Computed values

Formula  Space group  System  Functional  Remark  Result
a-InGaZnO4 (cooling rate 270 K/ps)  -  O atom (bonded to 1 In, 1 Ga and 2 Zn; 2.51 Å from the defect) at an O vacancy holding two H (charge +2; as one H on metal and a hydroxyl; the missing O was bonded to 2 In and 2 Ga; nearest metals Ga at 1.8 Å, In at 2.0 Å, Ga at 2.4 Å, In at 2.6 Å and In at 3.7 Å)  r2SCAN  not checked against measurements; a learned potential made the glass; without the cell's charged background, about 0.2 eV higher per unit of positive charge; with the core hole its sign may differ  initial-state O 1s core-level binding energy shift relative to the O average in the defect-free film 0.55 eV; initial-state O 1s core-level binding energy shift relative to the same atom in the defect-free structure 0.77 eV
YNi4Si  Cmmm  with the a axis shorter than b  r2SCAN+SOC  not checked against measurements  EPC constant λ 0.267; a-axis transport EPC constant 0.265; transport electron-phonon coupling constant λ_tr along b 0.279; λ_tr along the c axis 0.258; ω_log 20.8 meV
β-phase Si3N4(0001) covered by 6.0 OH and 6.0 NH per nm²  -  (1,3-cyclohexadiene)(p-cymene)ruthenium adsorbed, 1.50 nm² cell, gas at 10 Pa  transition-state theory on HSE06-D3(BJ)//r2SCAN+rVV10  not checked against measurements; the slab has a lower form  log10(equilibrium coverage) of the molecularly adsorbed species at 250 °C, as a fraction of sites and with reactions neglected -6.8
Sc2O3 in non-crystalline form  -  reaction Sc-O + H2O → Sc-OH + H-O of one molecule with one Sc-O bond, at one 2.31 Å bond picked as typical, with the attacked Sc bonded to 7 O, and the leaving O to 4 Sc at angles of 90°, 100° and 132° to the bond, before the molecule comes  r2SCAN+rVV10  a learned potential made the glass  Bader charge on the attacked Sc atom 2.07 e; leaving O Bader charge -1.41 e
MoOI4 adsorbed on the Si-terminated Mo3Si(110) surface  -  -  optB88-vdW//rev-vdW-DF2  the same calculation in rev-vdW-DF2 missed its lab check on binding energies  harmonic Gibbs free energy of adsorption at 10 Pa and 200 °C -2.73 eV; harmonic Gibbs free energy of adsorption at 10 Pa and 300 °C -2.43 eV; harmonic Gibbs free energy of adsorption at 10 Pa and 400 °C -2.13 eV
TiSi2  Fddd  interstitial Mo  r2SCAN  not checked against measurements; it pushes an atom of Ti off its site  E_sol(Mo) vs. bulk Mo 2.64 eV
rutile TiO2 with 1 In for Ti and 1 interstitial Li in 8 formula units  -  lowest arrangement found, stress-free, space group P1, the ideal rutile cell's axes a ≤ b, single domain at 0 K and fixed strain  PBEsol  the same calculation in r2SCAN+rVV10 missed its lab check; functionals disagree on how polar it is; the cell is polar, so this may be a frozen ferroelectric's response; undoped rutile TiO2 comes out much too soft  lowest principal static k-value 31.3; intermediate principal value of the static permittivity tensor 89.1; largest eigenvalue of the static dielectric tensor 121
clean molybdenum (110) surface  -  reaction Mo(MeCp)(CO)2(NO) → O* + C8H7MoNO2* (Mo(MeCp)(CO)2(NO) = dicarbonyl(methylcyclopentadienyl)(nitrosyl)molybdenum) at a full inhibitor layer of acetic acid (bound by AcOH → C2H3O* + O* + ½ H2; 3.9 per nm²), less one molecule per cell,, 1.54 nm² cell  r2SCAN+rVV10  an unconfirmed saddle  atoms-in-molecules (AIM) charge of the reacting N atom at the transition state -0.93 e; atoms-in-molecules (AIM) charge of the reacting O atom at the transition state -0.71 e